crystal & system & functional & remark & result \\
\hline
CH3F/Mo(111) adsorption system & - & optB88-vdW//rev-vdW-DF2 & the same calculation in rev-vdW-DF2 missed its lab check & adsorbate binding energy (negative = attractive) -0.44 eV; formation energy relative to CH4(g), HF(g) and H2(g) 0.63 eV \\
reaction of Si(OH)3-N(SiH3)2 (SiN cluster model) with liquid water to break the Si-N bond & model with 3 extra explicit waters, reacting associatively in pure water & PBE0-D3(BJ)/SMD//B3LYP-D4 & this method missed its lab check; the change with temperature is unreliable; ωB97M-V's Si-N barriers are far below those from measured etch rates & log₁₀(k_TST/s⁻¹) per bond (pure H₂O, 80 °C) -2.8; log₁₀(k_TST/s⁻¹) per bond (pure H₂O, 160 °C) -1.9 \\
Ni(CH3N(CH3)CH2C(CH3)O) adsorbed on Ni(111) & - & rev-vdW-DF2 & - & net QTAIM charge on the adsorbate 0.37 e; ΔWF on adsorption, 0.85 nm² per adsorbate -2.21 eV; highest harmonic vibrational frequency of the adsorbate 3055 cm⁻¹ \\
chlorine at the Σ5 (001) twist grain boundary in face-centered cubic rhodium & one solute per 0.72 nm² of boundary area & RPBE & the same calculation in r2SCAN missed its lab check & solute binding energy at the most stable site relative to a substitutional site in bulk Rh, negative if bound -1.39 eV \\